At the r2SCAN level, an In atom (with a share of the trapped electrons; neighbours O at 2.05, 2.14, 2.34 and 2.41 Å; nearest metal Ga at 2.78 Å; 1.84 Å from the defect) at an O vacancy (charge 0; the missing O was bonded to 3 In and 1 Ga; nearest metals Ga at 1.6 Å, In at 1.8 Å, In at 2.6 Å, In at 2.7 Å and Ga at 3.2 Å) in amorphous In-Ga-Zn oxide (In:Ga:Zn = 1:4:1) (remark: a learned potential made the glass) shows a change in s-orbital occupation in the atomic sphere relative to the same atom in the defect-free structure of 0.09.